Calculated properties

r2SCAN + SOC + Boltzmann transport with a constant mean free path run on Pd8In2Se [P4/mmm], r2SCAN structure (remark: the same calculation in r2SCAN missed its lab check) finished: ordinary R_H at 295 K (H ∥ a, low-field limit, negative if electron-like) = 4.96 ×10⁻¹⁰ m³/C, low-field ordinary R_H (295 K, H ∥ c) = 5.56 ×10⁻¹⁰ m³/C, orientationally averaged weak-field ordinary Hall coefficient at 295 K = 5.16 ×10⁻¹⁰ m³/C
r2SCAN + SOC + Boltzmann transport with a constant mean free path run on AlAuCa [Pnma], structure optimized with r2SCAN, axes chosen so that c > a > b (remark: the same calculation in r2SCAN missed its lab check) finished: ordinary R_H at 295 K (H ∥ a, low-field limit, negative if electron-like) = 0.537 ×10⁻¹⁰ m³/C, ordinary R_H (B ∥ b, B → 0, 295 K) = -3.30 ×10⁻¹⁰ m³/C, low-field ordinary R_H (295 K, H ∥ c) = 1.15 ×10⁻¹⁰ m³/C, orientationally averaged weak-field ordinary Hall coefficient at 295 K = -0.540 ×10⁻¹⁰ m³/C
r2SCAN + Boltzmann transport with a constant relaxation time run on LaCuSn [P63/mmc], r2SCAN structure (remark: this method missed its lab check on Hall coefficients for a constant mean free path; the mean Hall coefficient's sign depends on the scattering that is assumed; so anisotropic that a polycrystal's value can lie far from the mean) finished: ordinary R_H at 295 K (H ∥ a, low-field limit, negative if electron-like) = 34.0 ×10⁻¹⁰ m³/C, low-field ordinary R_H (295 K, H ∥ c) = 31.9 ×10⁻¹⁰ m³/C, orientationally averaged weak-field ordinary Hall coefficient at 295 K = 33.3 ×10⁻¹⁰ m³/C
LAK + Boltzmann transport with a constant relaxation time run on Pd₂BaSb₂ [P4/nmm], relaxed using the r2SCAN functional (remark: the same calculation in r2SCAN missed its lab check on Hall coefficients for a constant mean free path; so anisotropic that a polycrystal's value can lie far from the mean) finished: ordinary R_H at 295 K (H ∥ a, low-field limit, negative if electron-like) = -0.199 ×10⁻¹⁰ m³/C, low-field ordinary R_H (295 K, H ∥ c) = -1.60 ×10⁻¹⁰ m³/C, orientationally averaged weak-field ordinary Hall coefficient at 295 K = -0.667 ×10⁻¹⁰ m³/C
LAK + Boltzmann transport with a constant mean free path run on Ga₂V₃N [P4₁32], relaxed using the r2SCAN functional (remark: the same calculation in r2SCAN missed its lab check; a lower, magnetic state may exist; the mean Hall coefficient's sign depends on the scattering that is assumed) finished: ordinary Hall coefficient for ω_cτ ≪ 1 at 295 K (R_H < 0 for electrons) = -0.271 ×10⁻¹⁰ m³/C
HSE06 + Boltzmann transport with a constant relaxation time run on Pt₃Sb [I4/mmm], relaxed using the r2SCAN functional (remark: the same calculation in r2SCAN missed its lab check on Hall coefficients for a constant mean free path; so anisotropic that a polycrystal's value can lie far from the mean) finished: ordinary R_H at 295 K (H ∥ a, low-field limit, negative if electron-like) = 22.2 ×10⁻¹⁰ m³/C, low-field ordinary R_H (295 K, H ∥ c) = 14.1 ×10⁻¹⁰ m³/C, orientationally averaged weak-field ordinary Hall coefficient at 295 K = 19.5 ×10⁻¹⁰ m³/C
PBEsol + Boltzmann transport with a constant mean free path run on Re₃P₄ [C2/m], structure optimized with r2SCAN, axes chosen so that a > c > b (remark: the same calculation in r2SCAN missed its lab check; the mean Hall coefficient's sign depends on the scattering that is assumed; so anisotropic that a polycrystal's value can lie far from the mean) finished: orientationally averaged weak-field ordinary Hall coefficient at 295 K = -1.38 ×10⁻¹⁰ m³/C
PBEsol + Boltzmann transport with a constant relaxation time run on PtBaSi₃ [I4mm], relaxed using the r2SCAN functional (remark: the same calculation in r2SCAN missed its lab check on Hall coefficients for a constant mean free path) finished: ordinary R_H at 295 K (H ∥ a, low-field limit, negative if electron-like) = 1.87 ×10⁻¹⁰ m³/C, low-field ordinary R_H (295 K, H ∥ c) = 5.14 ×10⁻¹⁰ m³/C, orientationally averaged weak-field ordinary Hall coefficient at 295 K = 2.96 ×10⁻¹⁰ m³/C